DFT results

Crystal & Space group & Case & experiment & Functional & Remark & Result \\
\hline
tetragonal Mn3Co5Ni2 & P4/mmm, no. 123 & (110) face, 3.4 Å thick film & - & PBEsol+SOC & not the ground state & net spin moment 2.14 μB/atom \\
tetragonal Ti3MnPt12 & P4/mmm, no. 123 & - & - & DFT-r2SCAN & - & density of states within about 0.4 eV of the Fermi energy 0.465 states/eV per atom; near-E_F spin polarization 8.50 %; largest atomic spin magnetic moment 4.291 μB \\
fluorite AmO2 & - & oxygen-site nitrogen (NO), substitution level 1/16 & - & DFT-PBEsol & - & cell spin magnetic moment 39 μB; largest atomic spin magnetic moment 4.704 μB \\
monoclinic ZnN6 & C2, no. 5 & nitrogen-site germanium (GeN) (site 6 of 8), substitution level 1/48 & - & BLYP & - & cell spin magnetic moment 1 μB; largest atomic spin magnetic moment 0.386 μB \\
monoclinic MgZn5O6 & C2/m, no. 12 & neutral oxygen-site vacancy (VO) (next to 6 Zn), supercell of 36 atoms & - & DFT-HSE06 & - & mean outward relaxation of the nearest neighbours around the defect -0.066 Å; greatest distance moved by any host atom 0.071 Å \\
rhombohedral Al4Nb3C6 & R-3m, no. 166 & neutral carbon-site vacancy (VC) (next to 3 Al and 3 Nb), supercell of 52 atoms & - & DFT-HSE06 & - & density of states within about 0.4 eV of the Fermi energy 0.202 states/eV per atom \\
Cr2GaN MAX phase & - & chromium-site nickel (NiCr), substitution level 1/16 & - & MACE-MPA-0 (machine-learned potential) & - & substitution energy E_sub 0.48 eV \\
hexagonal TiGe2 & P6_222, no. 180 & - & - & DFT-r2SCAN & - & density of states within about 0.2 eV of the Fermi energy 0.431 states/eV per atom \\
Sc3Mn2CuPb3 & Amm2 & - & - & DFT-PBEsol & - & volume per atom 20.0 Å3/atom \\
orthorhombic LiEuPSe4 & Ama2, no. 40 & - & - & DFT-HSE06 & - & density of states within about 0.4 eV of the Fermi energy 0.001 states/eV per atom; largest atomic spin magnetic moment 6.962 μB \\
L12 FePt3 & Pm-3m & - & a = 3.87 Å (L1_2) & DFT-PBEsol & not the ground state & unit-cell parameter a 3.856 Å \\
Fe5Si & P4/mmm & - & - & DFT-r2SCAN & - & volume per atom 11.5 Å3/atom \\